a 6-layer stack of MoS2 in AbA BcB CaC AbA BcB AbA stacking (sites lettered from the bottom, anions in capitals) was studied in DFT-LDA (remark: not checked against measurements; the LDA lacks long-range dispersion), where its E_b per interface equals 12.57 meV/Å². 5L WS₂ with AbA/CaC/BcB/CbC/BcB stacking (stacking sequence read from the bottom up, capital letters denote anions) was studied in optB86b-vdW (remark: not checked against measurements; this method probably binds layers somewhat too strongly), where its E_b per interface equals 25.25 meV/Å². a 3-layer stack of WSi2N4 in AbBcBbA BcCaCcB AbBcBbA stacking (stacking sequence read from the bottom up, capital letters denote anions) was studied in optB86b-vdW (remark: not checked against measurements; this method probably binds layers somewhat too strongly), where its E_b per interface equals 27.48 meV/Å². Within rev-vdW-DF2, a bilayer of HfSSe (Se-Hf-S from the bottom) on SnS2 sliding from AbC AcB to AbC BaC stacking (sites lettered from the bottom, anions in capitals, strained to a common lattice) (remark: not checked against measurements; sensitive to the choice of valence shells) is found to have a layer–layer binding energy per unit area, AbC BaC stacked of 18.10 meV/Å², a sliding energy barrier per unit cell out of AbC BaC stacking of 19.20 meV per unit cell, an area-normalised sliding barrier from the AbC BaC stacking of 1.642 meV/Å², a sliding energy barrier per unit cell out of AbC AcB stacking of 11.10 meV per unit cell and a max. interlayer shear stress τ_max leaving AbC BaC stacking order of 372 MPa. 4-layer WSe₂ with AbA CaC AbA BcB stacking (stacking sequence read from the bottom up, capital letters denote anions) was studied in optB86b-vdW (remark: not checked against measurements; sensitive to the choice of valence shells), where its E_b per interface equals 24.79 meV/Å². an antiparallel bilayer of BN sliding from Ab Ba to Ab Cb stacking (stacking sequence read from the bottom up, capital letters denote anions) was studied in rev-vdW-DF2 (remark: not checked against measurements; this method probably binds layers somewhat too strongly), where its interlayer binding energy (in Ab Ba stacking) equals 19.94 meV/Å², its sliding barrier (out of Ab Ba stacking) equals 5.48 meV per unit cell, its sliding barrier per area (out of Ab Ba stacking) equals 1.005 meV/Å² and its sliding barrier (out of Ab Cb stacking) equals 1.62 meV per unit cell. a bilayer of GaSe-type GaInS2 (S-Ga-In-S from the bottom) on HfSe2 sliding from AbC AccA to AbC BaaB stacking (site order bottom to top, uppercase = anion, coherently strained layers) was studied in r2SCAN+rVV10 (remark: not checked against measurements), where its interlayer binding energy (in AbC AccA stacking) equals 16.12 meV/Å², its sliding barrier height leaving AbC AccA stacking equals 19.57 meV per unit cell, its interlayer sliding barrier per unit area leaving AbC AccA stacking equals 1.626 meV/Å² and its interlayer sliding barrier for sliding away from AbC BaaB stacking equals 9.37 meV per unit cell.